Simulation summary

According to r²SCAN, La2Mg4RhAu in #38 has a real part of the dielectric function at 633 nm of -3.3 and an ε2 at 633 nm of 21. At the r²SCAN level, Fr2Rh3O4 in #69 shows an imaginary dielectric function ε2 (interband only) at 3 eV of 0.53 and an imaginary dielectric function ε2 (interband only) at 5 eV of 1.9. According to r²SCAN+rVV10, Rb3PCl6 in #14 has an occupation n_4p per Rb atom of 6.0, a band center ε_4p − E_VBM of occupied Rb states of -9.67 eV, an occupation n_3p per P atom of 2.3, an occupation n_3p per Cl atom of 5.5 and a band center ε_3p − E_VBM of occupied Cl states of -2.20 eV. At the r²SCAN level, CsSbTeO6 in #74 shows a calculated direct band gap of 1.99 eV and a calculated Eg (with SOC) of 1.62 eV.